First-principles data

At the r²SCAN+rVV10 level, NiAl(110) on Li-ended LiAlO2(101) (γ-LiAlO2 structure) shows a vertical distance across the interface of 2.08 Å.
According to r²SCAN+rVV10, Ni(001) on PbF2(110) (fluorite structure) has a vertical distance across the interface of 2.07 Å.
According to r²SCAN+rVV10, Sn-terminated calcium stannate (010) with a CuPd(110) overlayer has a vertical distance across the interface of 1.86 Å.
According to r²SCAN+rVV10, niobium pentoxide (110) with an indium(101) overlayer has a vertical distance across the interface of 2.27 Å.